Computed values

non-crystalline HfO2 with 6.7 surface OH groups per square nanometer, reaction O-H* + Hf(OtBu)4 → O-Hf(OtBu)3* + tBuOH (Hf(OtBu)4 = tetrakis(tert-butoxo)hafnium) at a full inhibitor layer of bis(dimethylamino)dimethylsilane (bound by SiMe2(NMe2)2 + H* → SiC4H12N* + C2H7N; 1.7 per nm²), 1.19 nm² cell, gas at 10 Pa by transition-state theory on optB88-vdW//r²SCAN+rVV10 (remark: not checked against measurements; a higher saddle may lie on the way; a surface atom is drawn up, over an unknown barrier; an unconfirmed saddle; one patch of a glass that a learned potential made; with estimated vibrations) => log10 of the reverse rate constant in s⁻¹ (250 °C) 12.6, log10 of the reaction probability per collision (250 °C) -9.7
non-crystalline Al2O3 with 7.2 surface OH groups per square nanometer, reaction O-H* + BCl3 → O-BCl2* + HCl, 1.11 nm² cell, gas at 10 Pa by transition-state theory on rev-vdW-DF2//r²SCAN+rVV10 (remark: this method missed its lab check on sticking probabilities; a lower path may exist; one patch of a glass that a learned potential made; other bonds change too; the saddle may be that of another motion; the slab has a lower form; with estimated vibrations) => log10 of the reverse rate constant in s⁻¹ (250 °C) 6.4, log10 of the reaction probability per collision (250 °C) 0.0
clean (001) surface of C54-TiSi2, reaction MoCl5 → MoCl4* + Cl* at a full inhibitor layer of acetic acid (bound by AcOH → C2H3O2* + H*; 3.2 per nm²), 1.57 nm² cell, gas at 10 Pa by transition-state theory on r²SCAN+rVV10 (remark: not checked against measurements; an unconfirmed saddle; other bonds change too; the slab has a lower form; with estimated vibrations) => log10 of the reverse rate constant in s⁻¹ (400 °C) -0.6
clean Mo(110), reaction Hf(NMe2)4 → C8H23HfN4* + H* (by C-H scission; Hf(NMe2)4 = tetrakis(dimethylamido)hafnium) at a full inhibitor layer of pyridine (bound by pyridine → C5H4N* + ½ H2; 4.6 per nm²), 1.54 nm² cell, gas at 10 Pa by transition-state theory on optB88-vdW//r²SCAN+rVV10 (remark: not checked against measurements; a product has no bond to the surface, and might desorb; with estimated vibrations) => log10 of the reverse rate constant in s⁻¹ (250 °C) 0.9
clean Ru(0001), reaction Hf(NMe2)4 → C8H23HfN4* + H* (by C-H scission; Hf(NMe2)4 = tetrakis(dimethylamido)hafnium) at a full inhibitor layer of butanoic acid (bound by nPrCOOH → C4H7O2* + ½ H2; 6.3 per nm²), less one molecule per cell,, 1.57 nm² cell, gas at 10 Pa by transition-state theory on r²SCAN+rVV10 (remark: not checked against measurements; a product has no bond to the surface, and might desorb; with estimated vibrations) => log10 of the reverse rate constant in s⁻¹ (250 °C) 1.6
clean W(110), reaction MoCl5 → MoCl4* + Cl* at a full inhibitor layer of 1,3-dimethylimidazol-2-ylidene (bound by IMe → C5H7N2* + ½ H2; 3.4 per nm²), less one molecule per cell,, 1.48 nm² cell, gas at 10 Pa by transition-state theory on rev-vdW-DF2//r²SCAN+rVV10 (remark: not checked against measurements; an unconfirmed saddle; with estimated vibrations) => log10 of the reverse rate constant in s⁻¹ (400 °C) 11.3, log10 of the reaction probability per collision (400 °C) 0.0
amorphous SiO2 surface with 4.1 F atoms per nm², reaction F* + HfCp(NMe2)3 → NMe2* + Hf(C5H5)F(NMe2)2 (HfCp(NMe2)3 = (cyclopentadienyl)tris(dimethylamido)hafnium), 1.45 nm² cell, gas at 10 Pa by transition-state theory on optB88-vdW//r²SCAN+rVV10 (remark: r2SCAN+rVV10 missed its lab check on sticking probabilities; a higher saddle may lie on the way; a lower path may exist; one patch of a glass that a learned potential made; the slab has a lower form) => log10 of the reverse rate constant in s⁻¹ (250 °C) 5.9, log10 of the reaction probability per collision (250 °C) -0.1
a-Si3N4 surface bearing 4.3 NH2 groups and 4.3 NH groups per nm², reaction N-H* + Hf(NEtMe)4 → N-Hf(NEtMe)3* + HNEtMe (Hf(NEtMe)4 = tetrakis(ethylmethylamido)hafnium) at a full inhibitor layer of acetic acid (bound by AcOH + NH2* → C2H3O2* + NH3; 4.3 per nm²), 1.16 nm² cell, gas at 10 Pa by transition-state theory on HSE06-D3(BJ)//r²SCAN+rVV10 (remark: not checked against measurements; its edge-sharing tetrahedra may be unusually reactive; one patch of a glass that a learned potential made; the slab has a lower form; with estimated vibrations) => log10 of the reverse rate constant in s⁻¹ (250 °C) 6.9, log10 of the reaction probability per collision (250 °C) -22.0
non-crystalline Ta2O5 with 4.7 surface OH groups per square nanometer, reaction O-H* + Ru(PhEt)(Et-chd) → O-Ru(PhEt)(Et-chd·H)* (Ru(PhEt)(Et-chd) = (1-ethyl-1,4-cyclohexadiene)(ethylbenzene)ruthenium), 1.27 nm² cell, gas at 10 Pa by transition-state theory on ωB97M-V//r²SCAN+rVV10 (remark: r2SCAN+rVV10 missed its lab check on sticking probabilities; a lower path may exist; a structure isn't fully relaxed; one patch of a glass that a learned potential made; the path runs on past a lower product; the slab has a lower form; with estimated vibrations) => log10 of the reverse rate constant in s⁻¹ (250 °C) 11.5
clean Cu(111), reaction C6H13S* + H2O → HexSH + OH* at a full inhibitor layer of hexanethiol (bound by HexSH → C6H13S* + ½ H2; 6.1 per nm²), 1.48 nm² cell, gas at 10 Pa by transition-state theory on rev-vdW-DF2//r²SCAN+rVV10 (remark: r2SCAN+rVV10 missed its lab check on layers' densities and losses; a higher saddle may lie on the way) => log10 of the reverse rate constant in s⁻¹ (250 °C) 12.9, log10 of the reaction probability per collision (250 °C) -15.7
pristine TiN(100), reaction [C4H7O]* + Mo(cht)(CO)3 → [C4H7O]Mo(cht)(CO)2* + CO (Mo(cht)(CO)3 = tricarbonyl(cycloheptatriene)molybdenum) at a full inhibitor layer of butanal (bound by butanal → C4H7O* + ½ H2; 5.6 per nm²), 1.78 nm² cell, gas at 10 Pa by transition-state theory on rev-vdW-DF2//r²SCAN+rVV10 (remark: not checked against measurements; a spectator ligand has slipped on or left its metal; with estimated vibrations) => log10 of the reverse rate constant in s⁻¹ (250 °C) 7.6, log10 of the reaction probability per collision (250 °C) -34.3
AlN(0001), with NH2 on three in four of the top Al atoms and NH3 on the rest, reaction N-H* + MoOCl4 → N-MoOCl3* + HCl, 1.00 nm² cell, gas at 10 Pa by transition-state theory on HSE06-D3(BJ)//r²SCAN+rVV10 (remark: r2SCAN+rVV10 missed its lab check on sticking probabilities; other bonds change too; the adsorbed by-product has given its proton to another atom; the polar slab has an unscreened field) => log10 of the reverse rate constant in s⁻¹ (250 °C) -1.0
hydroxylated m-ZrO2(-111) surface (4.5 bridging OH/nm²), reaction MoCl5 → MoCl4* + Cl* at a full inhibitor layer of acetic acid (bound by AcOH + OH* → C2H3O2* + H2O; 4.5 per nm²), 1.33 nm² cell, gas at 10 Pa by transition-state theory on r²SCAN+rVV10 (remark: not checked against measurements; a higher saddle may lie on the way; a surface atom is drawn up, over an unknown barrier; an unconfirmed saddle; other bonds change too; with estimated vibrations) => log10 of the reverse rate constant in s⁻¹ (400 °C) -1.5
Cu2O(100) with 5.6 bridging OH/nm² (model of native copper oxide), reaction O-H* + TiCl4 → O-TiCl3* + HCl, 1.43 nm² cell, gas at 10 Pa by transition-state theory on r²SCAN+rVV10 (remark: this method missed its lab check on sticking probabilities; other bonds change too; with estimated vibrations) => log10 of the reverse rate constant in s⁻¹ (250 °C) 5.4
bare cubic TaN(100), distorted, reaction Ru(dmpd)2 → C14H21Ru* + H* (by C-H scission, on the surface's metal atoms; Ru(dmpd)2 = bis(2,4-dimethylpentadienyl)ruthenium), 1.54 nm² cell, gas at 10 Pa by transition-state theory on optB88-vdW//r²SCAN+rVV10 (remark: r2SCAN+rVV10 missed its lab check on sticking probabilities; its electronic state is in doubt; other bonds change too; the ideal slab's distortion is peculiar to this cell) => log10 of the reverse rate constant in s⁻¹ (250 °C) 4.4, log10 of the reaction probability per collision (250 °C) 0.0
clean Ir(111), reaction MoO2Cl2 → MoO2Cl* + Cl*, 1.02 nm² cell, gas at 10 Pa by transition-state theory on optB88-vdW//r²SCAN+rVV10 (remark: r2SCAN+rVV10 missed its lab check on sticking probabilities; a higher saddle may lie on the way) => log10 of the reverse rate constant in s⁻¹ (250 °C) 11.5
Si0.5Ge0.5(100)-(2×1), with one Cl on each dimer atom, reaction BCl3 → BCl2* + Cl* (with further changes of bonds, opening one of the surface's Si-Ge bonds), 1.22 nm² cell, gas at 10 Pa by transition-state theory on optB88-vdW//r²SCAN+rVV10 (remark: r2SCAN+rVV10 missed its lab check on sticking probabilities; one random arrangement of the alloy; other bonds change too) => log10 of the reverse rate constant in s⁻¹ (250 °C) 7.3